densified vitreous SiO2, reaction Si-O + HCl → Si-Cl + H-O of one molecule with one Si-O bond, transition state of the reaction at one 1.65 Å bond chosen for a low-energy saddle point, where the Si under attack has 4 O neighbours and the leaving O has 2 Si, its other bond lying at 116° to this one
functional: r²SCAN+rVV10
remark: the glass is a bond-switching model
Bader charge of the attacked Si: 3.18 e
Bader charge of the leaving O: -1.48 e
Bader charge of the molecule's Cl: -0.74 e
Bader charge of the transferred H: 0.67 e

Co (P63/mmc), cleavage through a sheet of Cr on Co sites in the (0001) plane, 4.78 Cr per nm² or 1 per 4 primitive cells of the plane, neutral cell, cut between atomic planes 1.98 Å apart
functional: RPBE on rescaled PBEsol geometries
remark: the same calculation in PBEsol missed its lab check
change in the relaxed work of separation per Cr atom (its segregation energy from the crystal to the new surface, negative if it embrittles): 0.07 eV
relative change in the relaxed work of separation (from the pure crystal's): 1.4 %

molybdenum silicide MoSi2 (I4/mmm), freestanding (101) thin film (t = 1.19 nm), 12-atomic-layer slab, both surfaces Si-terminated, unrelaxed spacing of 0.99 Å to the subsurface Mo layer, ordered F adlayer (7.4 atoms/nm²) on the top surface, T = 300 K, transport along [1-1-1]
functional: r²SCAN
remark: not checked against measurements
ballistic conductance per width (Fermi level shifted by -0.2 eV): 3.38 G₀/nm
ballistic conductance per width (Fermi level shifted by -0.1 eV): 3.37 G₀/nm
ballistic conductance per width (Fermi level shifted by +0.1 eV): 3.45 G₀/nm
ballistic conductance per width (Fermi level shifted by +0.2 eV): 2.92 G₀/nm

Sn in place of one Ni atom in the top plane of the ferromagnetic Ni(100) surface
functional: BEEF-vdW on rescaled rev-vdW-DF2 geometries
remark: the same calculation in rev-vdW-DF2 missed its lab check on pure metals
substitution energy (Sn taken from solid α-Sn, Ni returned to ferromagnetic solid Ni): -1.63 eV
segregation energy (from the like site 5.2 Å deep, negative if this site is favored): -1.51 eV

monoclinic HfO2 (P2_1/c), Cu_{i}-Si_{Hf} pair, charge +2, C1 symmetry, local vibrational mode: the only one, mainly a stretch of O-Si
functional: RPBE at r²SCAN's lattice
remark: its lab check passed, but had no case like this; may lie within the host's longitudinal optical band
harmonic wavenumber: 828 cm-1

CoSi2(111) surface reaction SiCl4* → SiCl3* + Cl* (Si-terminated slab, 16.1 at./nm² of preadsorbed Si), A = 1.12 nm²
functional: RPBE//rev-vdW-DF2
remark: it binds differently on the clean surface
energy of the transition state less that on the clean surface, both relative to the gas: -0.20 eV

rocksalt-structured GaN with 12.5% of its cation sites taken by Li and 25% by Si, stress-free, Ga30Si12Li6N48 SQS supercell, one configuration
functional: r²SCAN+rVV10
effective coordination number of Ga: 5.4
mean bond length of Ga: 2.067 Å
effective coordination number of Li: 5.6
mean bond length of Li: 2.168 Å
effective coordination number of Si: 5.3
mean bond length of Si: 1.894 Å

clean (0001) surface of the β polymorph of Si3N4, band of the symmetric C-H stretch of CH3 bonded to N (one mode per cell) at the reacting site after the step SiMe3(NMe2) → SiMe3* + NMe2*, simulation cell of 1.5 nm²
functional: rev-vdW-DF2
remark: such values missed their lab check in r2SCAN+rVV10; the product may have lower forms
harmonic wavenumber: 2894 cm-1

wurtzite ZnO (P63mc), Ag on Zn's site next to Al on Zn's site, in its lowest form at each charge
functional: r²SCAN
remark: not checked against measurements
relaxation volume (charge 0): 3.8 Å³
slope of the formation energy with tensile biaxial strain in the (001) plane (charge 0): -42 meV/%
slope of the formation energy with tensile strain under uniaxial stress along [100] (charge 0, minimum over orientations): -23 meV/%
slope of the formation energy with tensile strain under uniaxial stress along [100] (charge 0, maximum over orientations): -4 meV/%

attack by two HF(aq) on the SiN_x model cluster Si(NHSiH3)2(NH2)-NHSiH3 with rupture of the Si–N bond, 3 extra explicit H2O, [preassociated etchant] = 1 M, associative mechanism
functional: r²SCAN-D4/SMD//B3LYP-D4
remark: this method missed its lab check; the change with temperature is unreliable; ωB97M-V's Si-N barriers are far below those from measured etch rates
log10 of the Eyring rate per bond in s⁻¹ (80 °C, 1 mol/L of preassociated etchant): 7.5

ethanethiol on the bare ZrN(100) surface, molecularly adsorbed at 0.73 per nm²
functional: vdW-DF2
shortest bond from adsorbate S to surface Zr: 2.90 Å

the reaction AlH(CH3)2* → Al(CH3)2* + H* on Al/Ir-terminated IrAl(110) precovered with 2.9 PF3 per nm², 1.02 nm² cell
functional: harmonic transition-state theory on optB88-vdW//rev-vdW-DF2
remark: the same calculation in rev-vdW-DF2 missed its lab check on clean surfaces' barriers; no saddle, as the path falls straight to the products
log10 of the reaction probability per collision from the gas (300 °C, if the layer doesn't block it): 0.0

non-crystalline In-Ga oxide of metal composition In:Ga = 1:1, O atom (bonded to 1 In and 2 Ga; 2.75 Å from the defect) at an O vacancy with one H 2.6 Å away (charge -1; as H on metal; the missing O was bonded to 2 In and 1 Ga; the metals nearest to the vacant site are Ga at 1.6 Å, In at 1.9 Å, In at 2.0 Å, Ga at 3.6 Å and In at 3.7 Å)
functional: HSE06 on r²SCAN geometries
remark: such values missed their lab check; a learned potential made the glass; metals trap two of the electrons, and in HSE06 such forms are almost never as stable as charge +1
quadrupole coupling C_Q of ¹⁷O: 5.47 MHz

vanadium silicide VSi2 (P6_222), freestanding (10-11) thin film (t = 0.74 nm), [1-210] transport at 300 K, 16-atomic-layer slab with two Si-terminated surfaces, each cleaved 0.60 Å above the underlying Si layer
functional: RPBE on rescaled r²SCAN geometries
remark: not checked against measurements; functionals differ widely on its moments
ballistic conductance per width (Fermi level shifted by -0.2 eV): 2.92 G₀/nm
ballistic conductance per width (Fermi level shifted by -0.1 eV): 2.80 G₀/nm
ballistic conductance per width (Fermi level shifted by +0.1 eV): 1.89 G₀/nm
ballistic conductance per width (Fermi level shifted by +0.2 eV): 1.66 G₀/nm

Al7BN8 (Cm), interstitial As, an ordered alloy
functional: G0W0@r²SCAN + r²SCAN relaxation energies
remark: a lower state may be missing; an unsure finite-size correction; the host's gap may be too narrow; not converged with the cell's size; not checked against measurements
transition level above valence band (+3/+1): 2.32 eV

N2H4(a) → NH2NH(a) + H(a) on the Mo(321) surface with a preadsorbed iodine density of 6.3 atoms/nm², A = 1.11 nm²
functional: RPBE//rev-vdW-DF2
remark: the barrier may be too high, as the path starts above the reactants' lowest state; any barrier to entering the layer is left out
energy of the transition state relative to the gas-phase reactant: 0.36 eV